{"compound": "Cr3W3Ge2", "space_group": "R32", "method": "GGA-PBEsol", "formation enthalpy [eV per atom]": 0.0}
{"compound": "Eu2Zn7Al", "space_group": "P-4m2", "system": "-1% uniaxial strain along [110]", "method": "GGA-PBEsol", "calculated band gap [eV]": 0.0}